Calculated properties

With DFT-HSE06, we obtain for V2CoIrSi2 (space group P-4m2) (uniaxial [110] strain of +2%, laterally clamped) a calculated band-gap energy of 1.2 eV.
Calculations on MnAu6Ag2 (space group C2/m) (-1.2% biaxial strain in the (100) plane) with DFT (LDA) yield a calculated band-gap energy of 0.0 eV.
Calculations on SrAuIn (space group Pnma) (biaxial ε_∥ = +1.5%, (001) plane) with DFT-HSE06 yield a calculated band-gap energy of 0.0 eV.
With DFT-PBEsol, we obtain for MnCo2B4 (space group Immm) a calculated band-gap energy of 0.0 eV.
Calculations on RhCoNi2Pt2 (space group P1) (keeping the RhCoNi2Ag2 lattice) with DFT-HSE06 yield a calculated band-gap energy of 0.0 eV.
With mBEEF, we obtain for Ni2B (space group I4/mcm) (+1% [001] uniaxial strain) a calculated band-gap energy of 0.0 eV. In experiments on unstrained Ni2B (I4/mcm), the band gap is 0 eV (metallic, no gap).
Calculations on VMoSi (space group Pnma) (keeping the HfMoSi lattice) with DFT-PBEsol yield a calculated band-gap energy of 0.0 eV.
Calculations on Sr3MnN3 (space group P63/m) (biaxial ε_∥ = +0.5%, (0001) plane) with DFT-HSE06 yield a calculated band-gap energy of 0.0 eV.